DFT results

Task: estimate the PBEsol result for the band of the Si-Si stretch of SiH3 bonded to Si (mixed with the Ge-Si stretch of SiH2 bonded to Ge and Si; one mode per cell) at the reacting site after the step Si2H6(g) → Si2H5* + H* (at two bonded surface atoms (bare Ge and bare Ge)) on Si(110) surface with all other sites capped by H (1.3 nm² supercell) (remark: not checked against measurements; the product may have lower forms).
Answer: IR intensity per cell from the dynamic dipole normal to the surface 2.2 km/mol

Task: estimate the PBEsol result for the band of the Si-C stretch of CH3 bonded to Si (mixed with the motion of the slab's own bonds; 4 modes per cell) on amorphous SiO2 with 4.1 Si-CH3 per nm² (1.5 nm² cell) (remark: not checked against measurements; one small patch, and a learned potential made the glass; less sure, as it couples to atoms that were held; rough, from few k-points).
Answer: total in-plane IR intensity per cell (both components added) 240 km/mol